Relaxed structures from a DFT study of Bi on Si's site next to interstitial Cl in Si (Fd-3m)

They can include metastable forms and reference structures, such as a clean host or a free molecule. Learned potentials proposed many of the starting structures, and made any amorphous part.

A periodic cell (BiClSi215), relaxed in HSE06:
217
Lattice="16.3327 0 0 0 0 16.3327 0 -16.3327 0" pbc="T T T"
Si 6.126 -15.653 0.679
Si 0.711 -15.587 0.745
Si 11.523 -15.624 0.708
Si 3.405 -12.929 0.678
Si 8.827 -12.914 0.687
Si 14.273 -12.899 0.695
Si 0.681 -10.202 0.682
Si 6.121 -10.203 0.681
Si 11.563 -10.196 0.684
Si 3.402 -7.495 0.692
Si 8.854 -7.482 0.681
Si 14.294 -7.48 0.676
Si 0.655 -4.783 0.716
Si 6.146 -4.771 0.693
Si 11.579 -4.751 0.675
Si 3.448 -2.035 0.717
Si 8.844 -2.04 0.686
Si 14.127 -1.986 0.869
Si 4.762 -14.293 2.038
Si 2.038 -11.571 2.039
Si 7.472 -11.56 2.049
Si 4.757 -8.854 2.049
Si 10.208 -8.839 2.046
Si 15.651 -8.843 2.042
Si 12.933 -6.117 2.037
Si 10.203 -3.403 2.044
Si 7.484 -0.679 2.047
Si 10.174 -14.268 2.064
Si 15.633 -14.255 2.076
Si 12.918 -11.548 2.059
Si 2.031 -6.136 2.061
Si 7.497 -6.129 2.051
Si 4.792 -3.404 2.065
Si 15.64 -3.367 2.054
Si 2.042 -0.692 2.054
Si 12.793 -0.639 2.177
Si 3.405 -15.654 3.403
Si 8.827 -15.645 3.418
Si 14.273 -15.637 3.433
Si 0.676 -12.915 3.417
Si 6.117 -12.928 3.404
Si 11.56 -12.92 3.412
Si 3.401 -10.216 3.403
Si 8.845 -10.203 3.404
Si 14.288 -10.196 3.409
Si 0.68 -7.499 3.415
Si 6.125 -7.49 3.399
Si 11.572 -7.479 3.4
Si 3.403 -4.764 3.401
Si 8.853 -4.769 3.405
Si 14.287 -4.754 3.402
Si 0.679 -2.037 3.422
Si 6.144 -2.045 3.419
Si 11.49 -2.047 3.478
Si 2.038 -14.293 4.761
Si 7.472 -14.283 4.772
Si 12.918 -14.273 4.784
Si 4.759 -11.569 4.763
Si 10.202 -11.561 4.771
Si 15.642 -11.571 4.761
Si 2.041 -8.859 4.763
Si 7.484 -8.845 4.764
Si 12.926 -8.839 4.766
Si 4.766 -6.13 4.756
Si 10.211 -6.125 4.763
Si 15.65 -6.123 4.76
Si 2.047 -3.405 4.768
Si 7.498 -3.407 4.768
Si 12.922 -3.4 4.772
Si 4.769 -0.683 4.764
Si 10.167 -0.667 4.804
Si 15.645 -0.674 4.775
Si 6.12 -15.651 6.129
Si 0.681 -15.65 6.13
Si 11.564 -15.648 6.136
Si 3.401 -12.93 6.116
Si 8.845 -12.928 6.129
Si 14.288 -12.923 6.136
Si 0.682 -10.232 6.101
Si 6.125 -10.21 6.122
Si 11.569 -10.204 6.128
Si 3.408 -7.495 6.113
Si 8.849 -7.486 6.123
Si 14.29 -7.485 6.121
Si 0.682 -4.768 6.122
Si 6.132 -4.772 6.113
Si 11.566 -4.768 6.124
Si 3.409 -2.042 6.125
Si 8.839 -2.046 6.133
Si 14.287 -2.042 6.131
Si 15.645 -8.894 7.438
Si 4.757 -14.283 7.478
Si 10.208 -14.286 7.493
Si 15.651 -14.29 7.489
Si 2.041 -11.569 7.473
Si 7.484 -11.568 7.487
Si 12.926 -11.566 7.493
Si 4.766 -8.85 7.482
Si 10.208 -8.845 7.487
Si 2.046 -6.14 7.469
Si 7.489 -6.127 7.483
Si 12.924 -6.126 7.479
Si 4.781 -3.407 7.47
Si 10.202 -3.405 7.477
Si 15.653 -3.408 7.483
Si 2.047 -0.68 7.484
Si 7.508 -0.674 7.469
Si 12.927 -0.679 7.49
Si 3.401 -15.64 8.837
Si 0.68 -12.917 8.834
Si 6.125 -12.933 8.842
Si 3.408 -10.219 8.837
Si 8.849 -10.209 8.845
Si 14.29 -10.211 8.848
Si 0.689 -7.565 8.767
Si 6.13 -7.491 8.841
Si 11.571 -7.486 8.846
Si 3.42 -4.777 8.821
Si 8.854 -4.769 8.843
Si 14.283 -4.769 8.833
Si 0.693 -2.053 8.838
Si 6.179 -2.05 8.796
Si 11.554 -2.044 8.83
Si 8.854 -15.651 8.85
Si 14.294 -15.656 8.852
Si 11.572 -12.931 8.852
Si 15.622 -6.254 10.078
Si 4.869 -0.642 10.104
Si 2.03 -14.272 10.197
Si 7.497 -14.281 10.203
Si 12.933 -14.295 10.215
Si 4.766 -11.576 10.203
Si 10.211 -11.569 10.207
Si 15.65 -11.572 10.209
Si 2.045 -8.863 10.192
Si 12.924 -8.853 10.206
Si 7.489 -8.849 10.205
Si 4.773 -6.13 10.202
Si 10.214 -6.125 10.207
Si 2.07 -3.416 10.18
Si 7.501 -3.404 10.2
Si 12.911 -3.397 10.187
Si 10.215 -0.68 10.21
Si 15.661 -0.694 10.202
Si 0.69 -4.957 11.375
Si 3.549 -2.005 11.43
Si 0.655 -15.616 11.55
Si 14.265 -2.041 11.54
Si 11.578 -15.657 11.581
Si 6.146 -15.64 11.561
Si 3.403 -12.931 11.568
Si 8.852 -12.927 11.563
Si 14.287 -12.931 11.578
Si 0.682 -10.21 11.564
Si 6.132 -10.218 11.56
Si 11.566 -10.208 11.564
Si 3.42 -7.511 11.555
Si 8.854 -7.489 11.563
Si 14.283 -7.499 11.562
Si 6.146 -4.772 11.56
Si 11.574 -4.762 11.57
Si 8.855 -2.041 11.568
Si 15.478 -3.721 12.611
Si 2.262 -0.491 12.712
Si 4.792 -14.267 12.927
Si 10.203 -14.287 12.929
Si 2.046 -11.564 12.927
Si 7.498 -11.564 12.925
Si 12.921 -11.559 12.932
Si 4.78 -8.862 12.925
Si 10.202 -8.854 12.926
Si 15.653 -8.849 12.924
Si 2.07 -6.152 12.916
Si 7.501 -6.132 12.928
Si 12.911 -6.144 12.935
Si 4.786 -3.414 12.918
Si 10.216 -3.399 12.933
Si 7.493 -0.678 12.925
Si 15.639 -14.278 12.966
Si 12.942 -0.665 12.967
Bi 1.536 -2.884 13.449
Si 3.448 -15.616 14.297
Si 8.844 -15.646 14.292
Si 14.123 -15.46 14.347
Si 0.679 -12.91 14.295
Si 6.144 -12.913 14.287
Si 11.488 -12.853 14.285
Si 3.409 -10.207 14.29
Si 8.838 -10.198 14.286
Si 14.287 -10.201 14.29
Si 0.693 -7.494 14.279
Si 6.178 -7.535 14.282
Si 11.554 -7.501 14.287
Si 3.548 -4.902 14.327
Si 8.855 -4.764 14.291
Si 14.266 -4.791 14.29
Si 6.141 -2.051 14.281
Si 11.565 -2.029 14.303
Cl 15.723 -1.686 14.627
Si 2.042 -14.278 15.639
Si 4.769 -11.568 15.649
Si 15.661 -6.13 15.638
Si 4.78 -0.689 15.643
Si 7.484 -14.285 15.653
Si 12.791 -14.153 15.694
Si 15.645 -11.557 15.658
Si 10.166 -11.527 15.665
Si 7.507 -8.863 15.658
Si 2.047 -8.848 15.652
Si 12.927 -8.842 15.653
Si 4.869 -6.228 15.691
Si 10.215 -6.121 15.652
Si 7.494 -3.407 15.654
Si 12.943 -3.365 15.666
Si 10.199 -0.67 15.662
Si 2.261 -3.62 15.842
Si 15.219 -0.265 16.066

A periodic cell (BiClSi215, charge +1, net moment 1 μB), relaxed in HSE06:
217
Lattice="16.3327 0 0 0 0 16.3327 0 -16.3327 0" pbc="T T T"
Si 11.549 -15.652 0.71
Si 0.681 -15.65 0.696
Si 6.143 -15.648 0.705
Si 3.403 -12.927 0.684
Si 8.844 -12.927 0.686
Si 14.286 -12.924 0.698
Si 0.686 -10.184 0.711
Si 6.125 -10.21 0.678
Si 11.566 -10.205 0.686
Si 3.412 -7.5 0.668
Si 8.85 -7.486 0.679
Si 14.288 -7.478 0.689
Si 0.679 -4.787 0.697
Si 6.136 -4.773 0.668
Si 11.573 -4.761 0.681
Si 3.41 -2.047 0.685
Si 8.855 -2.047 0.687
Si 14.288 -2.043 0.686
Si 4.762 -14.287 2.043
Si 2.04 -11.572 2.05
Si 7.484 -11.567 2.042
Si 4.767 -8.854 2.039
Si 10.207 -8.844 2.044
Si 15.645 -8.846 2.044
Si 2.051 -6.152 2.03
Si 7.493 -6.128 2.04
Si 12.928 -6.116 2.045
Si 4.782 -3.414 2.026
Si 10.221 -3.401 2.048
Si 15.653 -3.408 2.041
Si 2.048 -0.685 2.042
Si 7.519 -0.679 2.031
Si 10.199 -14.283 2.056
Si 15.649 -14.29 2.053
Si 12.923 -11.565 2.051
Si 12.931 -0.68 2.051
Si 3.407 -15.653 3.397
Si 8.85 -15.651 3.405
Si 14.292 -15.655 3.412
Si 0.68 -12.934 3.412
Si 6.124 -12.929 3.4
Si 11.568 -12.928 3.411
Si 3.408 -10.216 3.401
Si 8.849 -10.209 3.401
Si 14.288 -10.207 3.404
Si 0.691 -7.515 3.378
Si 6.134 -7.494 3.396
Si 11.572 -7.484 3.4
Si 3.424 -4.792 3.37
Si 8.861 -4.769 3.397
Si 14.291 -4.76 3.406
Si 0.689 -2.052 3.396
Si 6.177 -2.057 3.353
Si 11.579 -2.041 3.416
Si 15.65 -6.178 4.707
Si 2.068 -3.433 4.716
Si 4.848 -0.675 4.675
Si 2.037 -14.303 4.772
Si 7.493 -14.284 4.753
Si 12.929 -14.293 4.77
Si 4.765 -11.574 4.762
Si 10.208 -11.566 4.766
Si 15.647 -11.568 4.764
Si 2.047 -8.855 4.754
Si 7.491 -8.851 4.762
Si 12.927 -8.845 4.76
Si 4.775 -6.136 4.755
Si 10.217 -6.124 4.763
Si 7.502 -3.409 4.753
Si 12.945 -3.394 4.785
Si 10.204 -0.678 4.76
Si 15.664 -0.69 4.759
Si 0.716 -4.864 6.023
Si 3.551 -2.097 5.972
Si 0.69 -15.686 6.135
Si 6.15 -15.658 6.101
Si 11.555 -15.651 6.117
Si 3.402 -12.937 6.12
Si 8.843 -12.926 6.117
Si 14.288 -12.928 6.128
Si 0.679 -10.202 6.112
Si 6.127 -10.215 6.119
Si 11.569 -10.202 6.119
Si 3.419 -7.505 6.112
Si 8.858 -7.49 6.118
Si 14.293 -7.492 6.118
Si 6.153 -4.785 6.108
Si 11.575 -4.762 6.128
Si 8.853 -2.046 6.119
Si 14.324 -2.037 6.148
Si 2.232 -0.751 7.293
Si 15.681 -3.555 7.365
Si 4.786 -14.299 7.456
Si 10.194 -14.281 7.482
Si 15.63 -14.3 7.498
Si 2.041 -11.556 7.465
Si 7.483 -11.569 7.482
Si 12.92 -11.558 7.486
Si 4.77 -8.859 7.481
Si 15.651 -8.851 7.482
Si 10.209 -8.845 7.484
Si 2.056 -6.155 7.469
Si 7.5 -6.137 7.48
Si 12.934 -6.128 7.481
Si 4.803 -3.422 7.462
Si 10.206 -3.407 7.484
Si 7.496 -0.682 7.477
Si 12.899 -0.678 7.484
Si 1.097 -2.454 8.45
Si 3.451 -15.709 8.786
Si 8.843 -15.647 8.844
Si 13.994 -15.416 8.81
Si 0.656 -12.895 8.815
Si 6.125 -12.934 8.842
Si 11.452 -12.815 8.832
Si 3.402 -10.211 8.844
Si 8.806 -10.168 8.839
Si 14.283 -10.204 8.847
Si 0.686 -7.497 8.839
Si 6.129 -7.491 8.834
Si 11.569 -7.485 8.844
Si 3.454 -4.811 8.82
Si 8.849 -4.77 8.843
Si 14.31 -4.783 8.843
Si 6.143 -2.053 8.835
Si 11.55 -2.039 8.85
Cl 16.197 -0.823 9.015
Si 2.18 -14.177 10.044
Si 7.487 -14.286 10.207
Si 12.742 -14.12 10.244
Si 15.643 -11.555 10.22
Si 4.786 -11.55 10.203
Si 10.135 -11.495 10.22
Si 2.044 -8.851 10.206
Si 7.472 -8.826 10.209
Si 12.924 -8.842 10.211
Si 4.788 -6.149 10.205
Si 10.198 -6.136 10.206
Si 15.655 -6.145 10.205
Si 2.128 -3.491 10.245
Si 7.495 -3.409 10.207
Si 12.896 -3.44 10.183
Si 4.796 -0.685 10.203
Si 10.194 -0.674 10.212
Si 14.789 -0.152 10.744
Si 6.14 -15.652 11.572
Si 11.529 -15.633 11.584
Si 3.436 -12.907 11.564
Si 8.831 -12.915 11.574
Si 14.225 -12.862 11.578
Si 0.677 -10.199 11.573
Si 6.131 -10.193 11.569
Si 11.54 -10.175 11.574
Si 3.403 -7.487 11.564
Si 8.84 -7.484 11.568
Si 14.288 -7.489 11.575
Si 0.674 -4.784 11.568
Si 6.143 -4.78 11.565
Si 11.553 -4.783 11.564
Si 3.471 -2.077 11.562
Si 8.845 -2.044 11.572
Bi 0.708 -15.556 11.727
Si 14.138 -2.143 11.673
Si 4.771 -14.296 12.926
Si 10.18 -14.277 12.949
Si 2.034 -11.567 12.923
Si 7.476 -11.56 12.937
Si 4.761 -8.845 12.928
Si 10.194 -8.827 12.941
Si 15.648 -8.844 12.938
Si 2.043 -6.131 12.935
Si 7.491 -6.132 12.933
Si 12.929 -6.122 12.93
Si 4.799 -3.432 12.944
Si 10.205 -3.405 12.929
Si 15.663 -3.408 12.935
Si 7.491 -0.683 12.937
Si 12.89 -11.517 12.954
Si 12.856 -0.672 12.985
Si 2.215 -0.849 13.11
Si 15.476 -14.07 13.154
Si 14.235 -15.656 14.346
Si 3.455 -15.639 14.348
Si 8.832 -15.646 14.307
Si 6.119 -12.925 14.295
Si 11.557 -12.922 14.303
Si 3.401 -10.211 14.283
Si 8.843 -10.204 14.295
Si 14.283 -10.186 14.311
Si 0.678 -7.487 14.296
Si 6.127 -7.491 14.287
Si 11.565 -7.475 14.297
Si 3.406 -4.773 14.294
Si 8.849 -4.766 14.288
Si 14.289 -4.762 14.294
Si 6.137 -2.043 14.301
Si 11.516 -2.041 14.334
Si 0.683 -12.838 14.381
Si 0.67 -2.084 14.352
Si 2.041 -8.854 15.649
Si 4.771 -6.134 15.648
Si 2.033 -14.287 15.667
Si 7.477 -14.283 15.661
Si 12.895 -14.281 15.695
Si 4.757 -11.567 15.651
Si 10.2 -11.561 15.661
Si 15.64 -11.512 15.713
Si 7.484 -8.846 15.654
Si 12.92 -8.831 15.665
Si 10.208 -6.117 15.656
Si 15.649 -6.126 15.655
Si 2.049 -3.436 15.685
Si 7.499 -3.406 15.654
Si 12.926 -3.395 15.653
Si 4.799 -0.684 15.689
Si 10.184 -0.671 15.679
Si 15.648 -0.669 15.671

A periodic cell (BiClSi215, charge +2), relaxed in HSE06:
217
Lattice="16.3327 0 0 0 0 16.3327 0 -16.3327 0" pbc="T T T"
Si 6.123 -15.65 0.68
Si 0.681 -15.647 0.683
Si 11.561 -15.646 0.692
Si 3.405 -12.929 0.677
Si 8.841 -12.929 0.684
Si 14.285 -12.919 0.689
Si 0.688 -10.215 0.679
Si 6.126 -10.212 0.675
Si 11.565 -10.205 0.687
Si 3.416 -7.505 0.658
Si 8.85 -7.489 0.677
Si 14.291 -7.481 0.688
Si 0.685 -4.774 0.675
Si 6.146 -4.778 0.655
Si 11.572 -4.762 0.679
Si 3.41 -2.045 0.674
Si 8.862 -2.043 0.665
Si 14.288 -2.038 0.682
Si 4.764 -14.286 2.035
Si 10.204 -14.285 2.048
Si 15.654 -14.278 2.034
Si 2.044 -11.576 2.041
Si 7.484 -11.568 2.041
Si 12.923 -11.566 2.049
Si 4.768 -8.856 2.035
Si 15.646 -8.88 2.013
Si 10.208 -8.844 2.043
Si 2.052 -6.151 2.01
Si 7.494 -6.13 2.035
Si 12.931 -6.116 2.045
Si 4.799 -3.41 1.999
Si 10.208 -3.403 2.031
Si 15.656 -3.407 2.027
Si 2.051 -0.68 2.032
Si 7.523 -0.673 2.005
Si 12.93 -0.676 2.042
Si 0.699 -7.554 3.337
Si 3.457 -4.801 3.332
Si 6.195 -2.058 3.331
Si 3.411 -15.653 3.39
Si 8.849 -15.649 3.402
Si 14.288 -15.628 3.386
Si 0.683 -12.933 3.404
Si 6.125 -12.933 3.398
Si 11.566 -12.928 3.406
Si 3.412 -10.222 3.395
Si 8.85 -10.21 3.399
Si 14.292 -10.215 3.404
Si 6.139 -7.5 3.389
Si 11.575 -7.484 3.4
Si 8.861 -4.771 3.393
Si 14.301 -4.753 3.399
Si 0.688 -2.053 3.38
Si 11.555 -2.032 3.39
Si 15.648 -6.225 4.659
Si 4.784 -6.142 4.748
Si 2.119 -3.42 4.663
Si 7.506 -3.408 4.746
Si 4.873 -0.669 4.651
Si 15.682 -0.643 4.72
Si 2.047 -14.295 4.764
Si 7.489 -14.285 4.758
Si 12.929 -14.285 4.768
Si 4.767 -11.578 4.76
Si 10.208 -11.567 4.762
Si 15.652 -11.577 4.765
Si 2.048 -8.871 4.753
Si 7.493 -8.854 4.759
Si 12.93 -8.848 4.758
Si 10.218 -6.127 4.759
Si 12.907 -3.395 4.752
Si 10.208 -0.674 4.768
Si 0.896 -5.023 5.862
Si 3.594 -2.101 5.946
Si 14.178 -1.869 6.026
Si 0.697 -15.666 6.133
Si 6.137 -15.653 6.114
Si 11.549 -15.623 6.131
Si 3.404 -12.934 6.125
Si 8.84 -12.922 6.117
Si 14.289 -12.932 6.132
Si 0.684 -10.221 6.121
Si 6.138 -10.226 6.114
Si 11.57 -10.207 6.119
Si 3.451 -7.541 6.103
Si 8.859 -7.495 6.116
Si 14.303 -7.502 6.122
Si 6.162 -4.792 6.102
Si 11.564 -4.757 6.132
Si 8.847 -2.041 6.118
Si 2.324 -0.69 7.246
Bi 15.667 -3.601 7.346
Si 4.77 -14.292 7.48
Si 10.184 -14.269 7.492
Si 15.634 -14.29 7.518
Si 2.04 -11.579 7.487
Si 7.481 -11.577 7.484
Si 12.922 -11.561 7.487
Si 4.788 -8.883 7.485
Si 10.193 -8.867 7.481
Si 15.652 -8.867 7.481
Si 2.106 -6.204 7.48
Si 12.888 -6.173 7.474
Si 7.504 -6.142 7.479
Si 4.821 -3.423 7.458
Si 10.193 -3.405 7.485
Si 7.492 -0.678 7.479
Si 12.884 -0.615 7.553
Si 1.344 -2.399 8.51
Si 3.425 -15.67 8.842
Si 8.836 -15.643 8.848
Si 6.122 -12.933 8.845
Si 11.47 -12.828 8.84
Si 3.402 -10.22 8.845
Si 8.805 -10.188 8.843
Si 0.683 -7.511 8.836
Si 6.137 -7.502 8.833
Si 3.474 -4.815 8.816
Si 8.844 -4.771 8.848
Si 6.143 -2.046 8.839
Si 14.068 -15.422 8.927
Si 0.666 -12.922 8.855
Si 14.283 -10.208 8.852
Si 11.54 -7.517 8.853
Si 11.533 -2.034 8.851
Cl -0.001 -0.785 8.939
Si 14.145 -4.929 9.016
Si 2.005 -14.318 10.196
Si 7.479 -14.286 10.211
Si 4.752 -11.585 10.207
Si 15.641 -11.561 10.218
Si 10.144 -11.509 10.225
Si 2.046 -8.857 10.209
Si 12.921 -8.853 10.214
Si 7.467 -8.844 10.213
Si 4.8 -6.157 10.208
Si 10.197 -6.133 10.208
Si 7.49 -3.406 10.209
Si 12.865 -3.388 10.237
Si 4.788 -0.685 10.203
Si 10.188 -0.666 10.22
Si 12.757 -14.111 10.281
Si 15.666 -6.194 10.253
Si 2.189 -3.517 10.317
Si 15.185 -0.246 10.671
Si 6.128 -15.649 11.574
Si 11.521 -15.624 11.594
Si 3.386 -12.957 11.557
Si 8.826 -12.917 11.575
Si 14.263 -12.874 11.606
Si 0.678 -10.209 11.574
Si 6.109 -10.215 11.565
Si 11.548 -10.191 11.581
Si 3.402 -7.487 11.562
Si 8.834 -7.487 11.571
Si 14.28 -7.522 11.605
Si 0.66 -4.781 11.586
Si 6.126 -4.76 11.569
Si 11.539 -4.779 11.594
Si 3.443 -2.012 11.605
Si 8.839 -2.039 11.575
Si 0.654 -15.531 11.723
Si 14.194 -2.081 11.67
Si 4.756 -14.295 12.927
Si 2.04 -11.576 12.923
Si 7.469 -11.563 12.936
Si 4.761 -8.848 12.925
Si 10.194 -8.834 12.94
Si 2.046 -6.133 12.937
Si 7.483 -6.122 12.93
Si 12.927 -6.128 12.939
Si 10.194 -3.397 12.941
Si 7.483 -0.677 12.936
Si 10.173 -14.271 12.956
Si 15.613 -14.188 13.033
Si 12.905 -11.531 12.963
Si 15.653 -8.866 12.954
Si 4.78 -3.402 12.952
Si 15.659 -3.399 12.957
Si 2.022 -0.681 12.951
Si 12.871 -0.646 12.987
Si 3.399 -15.648 14.294
Si 8.828 -15.645 14.306
Si 14.275 -15.632 14.326
Si 0.683 -12.873 14.344
Si 6.113 -12.929 14.29
Si 11.555 -12.919 14.304
Si 3.404 -10.214 14.278
Si 8.839 -10.206 14.293
Si 14.281 -10.193 14.322
Si 0.681 -7.492 14.296
Si 6.127 -7.492 14.281
Si 11.56 -7.481 14.3
Si 3.405 -4.765 14.292
Si 8.844 -4.766 14.292
Si 14.287 -4.769 14.299
Si 0.678 -2.039 14.316
Si 6.135 -2.038 14.303
Si 11.539 -2.039 14.319
Si 4.759 -11.567 15.648
Si 2.045 -8.861 15.642
Si 4.771 -6.134 15.64
Si 7.497 -3.402 15.647
Si 2.039 -14.286 15.656
Si 7.472 -14.283 15.657
Si 12.911 -14.275 15.674
Si 10.197 -11.561 15.662
Si 15.64 -11.545 15.681
Si 7.484 -8.846 15.652
Si 12.919 -8.832 15.668
Si 10.206 -6.12 15.656
Si 15.653 -6.13 15.654
Si 2.046 -3.409 15.657
Si 12.929 -3.397 15.654
Si 4.763 -0.678 15.651
Si 10.199 -0.666 15.661
Si 15.646 -0.672 15.663

A periodic cell (BiClSi215, charge +2), relaxed in HSE06:
217
Lattice="16.3327 0 0 0 0 16.3327 0 -16.3327 0" pbc="T T T"
Si 11.543 -15.651 0.716
Si 0.679 -15.648 0.701
Si 6.138 -15.648 0.7
Si 3.401 -12.925 0.682
Si 8.838 -12.926 0.688
Si 14.283 -12.919 0.705
Si 0.685 -10.18 0.714
Si 6.123 -10.21 0.678
Si 11.563 -10.202 0.69
Si 3.412 -7.502 0.665
Si 8.848 -7.485 0.68
Si 14.286 -7.476 0.694
Si 0.678 -4.788 0.699
Si 6.137 -4.774 0.667
Si 11.57 -4.759 0.682
Si 3.41 -2.048 0.687
Si 8.864 -2.047 0.678
Si 14.286 -2.043 0.691
Si 4.761 -14.285 2.041
Si 2.039 -11.571 2.049
Si 7.481 -11.565 2.044
Si 4.767 -8.853 2.039
Si 10.205 -8.842 2.046
Si 15.643 -8.845 2.048
Si 2.051 -6.155 2.027
Si 7.492 -6.127 2.04
Si 12.927 -6.112 2.048
Si 4.784 -3.415 2.024
Si 10.222 -3.399 2.049
Si 15.653 -3.408 2.043
Si 2.048 -0.685 2.042
Si 7.526 -0.677 2.022
Si 10.194 -14.281 2.06
Si 15.647 -14.287 2.055
Si 12.919 -11.561 2.056
Si 12.929 -0.678 2.053
Si 6.187 -2.058 3.343
Si 3.409 -15.653 3.394
Si 8.851 -15.651 3.411
Si 14.291 -15.653 3.412
Si 0.679 -12.932 3.411
Si 6.123 -12.929 3.4
Si 11.564 -12.927 3.412
Si 3.408 -10.215 3.4
Si 8.847 -10.208 3.402
Si 14.287 -10.207 3.41
Si 0.691 -7.515 3.379
Si 6.134 -7.495 3.394
Si 11.572 -7.482 3.401
Si 3.427 -4.797 3.364
Si 8.862 -4.77 3.396
Si 14.291 -4.757 3.41
Si 0.69 -2.052 3.394
Si 11.58 -2.041 3.418
Si 15.648 -6.179 4.707
Si 2.069 -3.44 4.707
Si 4.861 -0.673 4.662
Si 2.043 -14.298 4.766
Si 7.491 -14.283 4.756
Si 12.927 -14.291 4.768
Si 4.766 -11.572 4.762
Si 10.206 -11.564 4.766
Si 15.648 -11.57 4.767
Si 2.046 -8.856 4.753
Si 7.49 -8.85 4.762
Si 12.926 -8.844 4.763
Si 4.776 -6.138 4.753
Si 10.218 -6.124 4.763
Si 7.505 -3.409 4.751
Si 12.945 -3.391 4.79
Si 10.21 -0.678 4.767
Si 15.665 -0.689 4.756
Si 3.574 -2.115 5.944
Si 0.718 -4.867 6.021
Si 0.698 -15.685 6.123
Si 6.147 -15.658 6.102
Si 11.562 -15.646 6.126
Si 3.402 -12.934 6.119
Si 8.843 -12.925 6.119
Si 14.284 -12.93 6.129
Si 0.677 -10.2 6.111
Si 6.128 -10.214 6.118
Si 11.567 -10.202 6.12
Si 3.421 -7.508 6.109
Si 8.86 -7.491 6.117
Si 14.292 -7.49 6.119
Si 6.158 -4.79 6.104
Si 11.575 -4.761 6.129
Si 8.852 -2.045 6.12
Si 14.327 -2.03 6.152
Si 2.264 -0.761 7.255
Si 15.677 -3.557 7.365
Si 4.783 -14.297 7.457
Si 10.194 -14.28 7.487
Si 15.635 -14.3 7.5
Si 2.043 -11.552 7.462
Si 7.482 -11.569 7.482
Si 12.921 -11.557 7.487
Si 4.771 -8.859 7.48
Si 10.209 -8.846 7.484
Si 15.65 -8.85 7.481
Si 2.056 -6.16 7.466
Si 7.503 -6.139 7.479
Si 12.932 -6.128 7.482
Si 4.81 -3.428 7.458
Si 10.203 -3.408 7.483
Si 7.495 -0.682 7.477
Si 12.907 -0.676 7.505
Si 1.147 -2.505 8.412
Si 3.448 -15.719 8.781
Si 8.839 -15.645 8.845
Si 0.649 -12.886 8.81
Si 6.124 -12.934 8.841
Si 11.457 -12.817 8.835
Si 3.401 -10.209 8.843
Si 8.808 -10.171 8.839
Si 14.281 -10.199 8.847
Si 0.685 -7.497 8.838
Si 6.131 -7.494 8.833
Si 11.568 -7.485 8.844
Si 3.46 -4.82 8.812
Si 8.848 -4.77 8.844
Si 14.309 -4.785 8.848
Si 6.143 -2.054 8.832
Si 14.008 -15.413 8.857
Si 11.543 -2.037 8.851
Cl 0 -0.773 8.951
Si 2.153 -14.193 10.036
Si 7.484 -14.284 10.207
Si 4.777 -11.556 10.199
Si 10.136 -11.497 10.224
Si 15.643 -11.546 10.219
Si 2.044 -8.849 10.205
Si 7.469 -8.831 10.21
Si 12.921 -8.84 10.211
Si 4.792 -6.153 10.205
Si 10.197 -6.137 10.204
Si 15.653 -6.15 10.206
Si 2.137 -3.503 10.248
Si 7.492 -3.409 10.206
Si 12.888 -3.439 10.178
Si 4.798 -0.685 10.2
Si 10.188 -0.673 10.212
Si 12.737 -14.112 10.267
Si 14.988 -0.344 10.566
Si 6.138 -15.652 11.571
Si 11.51 -15.625 11.589
Si 3.424 -12.918 11.561
Si 8.825 -12.913 11.575
Si 14.212 -12.829 11.586
Si 0.675 -10.193 11.574
Si 6.123 -10.198 11.569
Si 11.532 -10.166 11.576
Si 3.402 -7.487 11.563
Si 8.834 -7.481 11.569
Si 14.285 -7.491 11.576
Si 0.672 -4.791 11.566
Si 6.138 -4.775 11.564
Si 11.551 -4.786 11.568
Si 3.466 -2.071 11.555
Si 8.841 -2.043 11.572
Si 14.142 -2.151 11.684
Bi 0.664 -15.512 11.767
Si 4.767 -14.299 12.923
Si 2.03 -11.566 12.92
Si 7.47 -11.56 12.938
Si 4.759 -8.845 12.928
Si 10.186 -8.822 12.944
Si 15.646 -8.842 12.941
Si 2.044 -6.133 12.935
Si 7.487 -6.126 12.932
Si 12.926 -6.126 12.932
Si 4.792 -3.428 12.945
Si 10.205 -3.403 12.926
Si 15.671 -3.42 12.947
Si 7.488 -0.682 12.937
Si 10.17 -14.268 12.958
Si 12.875 -11.499 12.968
Si 12.857 -0.65 12.982
Si 2.186 -0.85 13.096
Si 15.436 -14.029 13.189
Si 3.443 -15.64 14.339
Si 8.827 -15.645 14.309
Si 6.113 -12.926 14.294
Si 11.548 -12.915 14.308
Si 3.4 -10.212 14.283
Si 8.837 -10.202 14.297
Si 14.279 -10.176 14.318
Si 0.678 -7.487 14.297
Si 6.126 -7.49 14.286
Si 11.56 -7.474 14.301
Si 3.404 -4.773 14.294
Si 8.848 -4.763 14.289
Si 14.286 -4.771 14.299
Si 6.135 -2.042 14.3
Si 11.531 -2.042 14.323
Si 14.225 -15.647 14.37
Si 0.683 -12.825 14.392
Si 0.665 -2.087 14.361
Si 2.04 -8.854 15.648
Si 4.771 -6.133 15.647
Si 2.028 -14.288 15.668
Si 7.472 -14.282 15.661
Si 12.88 -14.269 15.707
Si 4.756 -11.566 15.651
Si 10.193 -11.556 15.667
Si 15.632 -11.504 15.721
Si 7.481 -8.844 15.655
Si 12.916 -8.825 15.672
Si 10.205 -6.115 15.658
Si 15.65 -6.13 15.659
Si 2.051 -3.439 15.689
Si 7.498 -3.404 15.653
Si 12.929 -3.396 15.654
Si 4.792 -0.687 15.683
Si 10.194 -0.667 15.668
Si 15.648 -0.669 15.678
